We ran HSE06 on r²SCAN geometries on an O atom (bonded to 3 In and 1 Zn at 2.03 to 2.26 Å) in low-density amorphous InGaZnO4 (5.24 g/cm³) (pristine, quenched model 5) (remark: such values missed their lab check; a learned potential made the glass) and found that its electric quadrupole coupling constant C_Q of the O-17 nucleus is -2.72 MHz.